DFT results

Σ3 (111)[1-10] symmetric tilt grain boundary in bcc Mo, tension along z (GB normal) at 0 K, ε_xx = ε_yy = 0, 30-site bicrystal, min. width 4.5 Å, inter-GB distance 14 Å, ENCUT = 520 eV, ε_zz referred to the pure bicrystal length, σ_zz > 0 for tension by r²SCAN (remark: not fully relaxed) => normal traction at 22.5% strain 25.9 GPa, normal traction at 24% strain 26.2 GPa